First-principles data

| formula | symmetry | case | functional | remark | result |
|---|---|---|---|---|---|
| cubic Nb7Ge | F4_132 | - | DFT (r2SCAN) | - | density 8.50 g/cm³; energy above competing phases -11 meV/atom; cohesive energy 6.32 eV/atom; states at Fermi level 0.88 per eV per atom |
| MgAlSb | P-3m1 | - | r²SCAN+rVV10 | - | net moment 0.00 μB/atom |
| rhombohedral NaCa2Se | R-3m | - | DFT (r2SCAN) | - | volume 35.1 Å³/atom |
| hexagonal TiMnAs | P-62m | double counting: fixed, bands: r2scan, kelvin: 600 | r²SCAN+DMFT at 600 K with a fixed double counting, paramagnetic | - | paramagnet's gap by DMFT 0.0 eV; lasting local moment by DMFT 1.10 μB; instantaneous local moment by DMFT 2.24 μB |
| hexagonal YIrB | P6_3mc | - | DFT (r2SCAN) | - | theoretical band gap 0.00 eV |
| hexagonal CuHfO3 | P6_3mc | - | r²SCAN+U | - | shear modulus 48 GPa; Young's modulus 132 GPa |
| monoclinic GaTi2SiN5 | P2_1/c | - | DFT (r2SCAN) | - | volume 10.6 Å³/atom |
| orthorhombic Bi2ZnZrO6 | Pba2 | - | r²SCAN+rVV10 | - | theoretical least direct gap 3.27 eV |
| Hf2Fe2BeSiH2 | C2/m | - | DFT-PBEsol | - | density 9.91 g/cm³; energy above competing phases 158 meV/atom; states at Fermi level 0.79 per eV per atom |
| monoclinic Mg8GeSi3O16 | Cm | - | G0W0 with spin-orbit coupling | - | theoretical band gap 7.63 eV |
| orthorhombic Zr2SiN4 | Cmmm | - | DFT (r2SCAN) | - | energy of formation -1.53 eV/atom |
| monoclinic Tc2ZnSi3 | C2/c | - | DFT (r2SCAN) | - | theoretical band gap 0.35 eV |
| orthorhombic LiGdHfO4 | Pnnm | - | DFT (r2SCAN) | - | volume 12.6 Å³/atom |
| monoclinic Ba3B16O8 | C2 | - | DFT (r2SCAN) | - | density 4.01 g/cm³; cohesive energy 6.31 eV/atom |
| monoclinic Ba(BF4)F(110) | P2_1 | - | DFT (r2SCAN) | - | surface energy 0.37 J/m2 |
| monoclinic Ca2PdZrO6 | P2_1 | - | DFT (r2SCAN) | - | energy of formation -2.62 eV/atom |
| monoclinic SrMg4O5 | P2_1/m | - | DFT (r2SCAN) | - | density 3.78 g/cm³; energy above competing phases 99 meV/atom; cohesive energy 5.16 eV/atom |
| monoclinic MoPNSe3 | C2/m | - | r²SCAN+rVV10 | - | theoretical least direct gap 0.73 eV |
| monoclinic AgAs15O40 | C2 | start: HSE06 | derived from G₀W₀@HSE06 | - | widening of HSE06's gap by G0W0 1.41 eV |
| orthorhombic Th3IrH4O4 | Amm2 | - | DFT (r2SCAN) | - | theoretical band gap 0.00 eV |
| trigonal Na4Li2ZrTi3Te9 | P3m1 | - | DFT (r2SCAN) | - | theoretical band gap 0.00 eV |
| hexagonal U2Os3Si(11-22) | P6_3/mmc | - | DFT (r2SCAN) | - | surface energy 2.13 J/m2 |
| monoclinic ZnBe2Te3 | C2 | - | r²SCAN+rVV10 | - | volume 24.2 Å³/atom |
| HfTiPd6 | Fm-3m | - | DFT (r2SCAN) | the magnetic order is undecided | net moment 0.03 μB/atom |